Calculated properties

Au₄Zn (R3̄m), (101̄1)-oriented surface, 10.0 Å film
functional: DFT-PBEsol
electron work function: 4.91 eV

Ag₂WSe₄, vanadium-on-W substitution in a sheet, 1 in 4
functional: DFT (r2SCAN)
electron work function: 5.59 eV

TiRu₂Si, film with its surfaces parallel to the (110) planes, about 15 Å thick, with Ge for the outermost Si
functional: WC
electron work function: 4.15 eV

Ti₂Fe (I4/mmm), (110)-oriented surface, 12.5 Å film
functional: DFT (r2SCAN)
electron work function: 4.17 eV

NiV2Se6 (C2/m), sheet, 2 layers
functional: vdW-DF-cx
electron work function: 5.23 eV

CaCu₂P₂ (P4/nmm), (100)-oriented surface, 7.9 Å film
functional: DFT-PBEsol
electron work function: 4.24 eV

Ba₅Ca (Amm2), (010)-oriented surface, 8.5 Å film
functional: DFT (r2SCAN)
remark: doubtful: the cells may differ in a second way, such as a distortion that only some of them made, so their differences needn't come from the stated change
electron work function: 2.35 eV

YTiNbIr₂ (I4̄m2), (100)-oriented surface, 8.6 Å film
functional: r2SCAN+SOC
electron work function: 4.03 eV

Sc3Cu3SiGe2 (P-62m), (10-10) surface, 16.7 Å film
functional: DFT (LDA)
electron work function: 3.30 eV

Y₅Bi₄Se (I4/m), (110)-oriented surface, 6.9 Å film
functional: hybrid DFT (HSE06)
electron work function: 3.68 eV

BaSbAs (P3m1), (112̄0)-oriented surface, 7.2 Å film
functional: DFT (LDA)
electron work function: 3.42 eV

CaCo₂P₂, film with its surfaces parallel to the (100) planes, about 8 Å thick (on the ordered crystal's own axes), with Mg for the outermost Ca
functional: DFT-PBEsol
electron work function: 4.44 eV